formula, space group, theory, B_0 [GPa]
NbTaW2Si2, Fmm2, PET-OMat-S (machine-learned potential), 237
Al2B3P5, Imm2, r2SCAN, 124
CdBiP, C2, PBEsol, 32
Ag2Au2SnPbO4, C2, PBEsol, 60
SrAgO₂, #123, LDA, 121
SrCaLa₂Pt, #123, MACE-MPA-0 (machine-learned potential), 32
Y3TiB8, P6/mmm, r2SCAN, 182
Cs₃RbPb₄Br₁₂, #6, PBEsol, 15
Al₂S₂Se, #109, PBEsol, 29
Y₂AgSn, #225, PBEsol, 74
BiInSb₂Se₆, #8, rVV10, 36
NiCu₂In₄, #166, PBEsol, 83
Zn4SeS2Te, I-4, PBEsol, 67
V₂MoMn, #216, PBEsol, 249
AgHg₂InS₄, #121, PET-MAD-S 1.6 (machine-learned potential), 54
W₂Ni, #65, MACE-MPA-0 (machine-learned potential), 280
Ta₂NiIrPt₂Zn₂, #21, HSE06, 235
W3NbC4, P-6m2, PBEsol, 374
LaPd₂Au, #166, PET-OMAD-S (machine-learned potential), 72
Rb₃ClBr₂, #164, MACE-MPA-0 (machine-learned potential), 12
InAlPAs, #156, r2SCAN, 72
ScSiTe₃, #162, HSE06+D3(BJ), 34
Sr₂MgSe₃, #71, PBEsol, 49
TaNbMo8, Cmmm, PET-OMat-S (machine-learned potential), 237